First-principles data

We ran optB88-vdW on a neutral missing aluminum atom (site 1 of 3) in NiAl5 in #65 (36-atom cell) and found that its electronic DOS in a window of about ±0.4 eV centered on the Fermi energy is 0.424 states/eV per atom.
We ran PBE+D3(BJ) on PtRhTe4 in #12 and found that its heat of formation is -0.4 eV/atom.
When cadmium substituting for aluminum in zinc-blende AlN (1 in 16) is calculated with GGA-PBEsol (remark: doubtful), the substitutional energy is 5.9 eV.
We ran HSE06@PBE on rutile HfO2 in #136 and found that its theoretical band-gap energy is 5.7 eV. Measurements on HfO2 (amorphous) find a band gap of 5.7 eV (electron energy loss spectroscopy).
We ran GGA-PBEsol on the (11-20) face of TiRh in #187 (10.0 Å film) and found that its work function Φ is 4.0 eV.
When the (100) face of Ba2SnPbO6 in #87 (11.8 Å film) is calculated with rVV10, the ionization potential is 6.0 eV.
We ran r²SCAN on Hf2Zr2TaNbN6 in C2 (remark: doubtful: it includes the strain energy of another functional's geometry) and found that its heat of formation is -1.7 eV/atom.
When ordered In0.5Ga0.5Se in #6 is calculated with SevenNet-l3i5+D3(BJ) (machine-learned potential), the cell volume per atom is 27 Å³/atom.
We ran MACE-MPA-0 (machine-learned potential) on a neutral H interstitial in LiGaSiO4 in C2/m (28-atom cell, from the pure elements) and found that its formation enthalpy is 0.8 eV.
We ran r2SCAN+D3(BJ) on rock-salt BaO in Fm-3m and found that its heat of formation is -2.8 eV/atom. As measured, it has a formation enthalpy of -558.2 kJ/mol (298 K).
We ran LDA on a nanosheet of Bi2Sb4Se6Te3 in #12 (1 layer) and found that its theoretical band-gap energy is 0.7 eV.
When the (111) face of W in #229 (4.6 Å film) is calculated with GGA-PBE (remark: doubtful), the electronic DOS in a window of about ±0.2 eV centered on the Fermi energy is 0.615 states/eV per atom.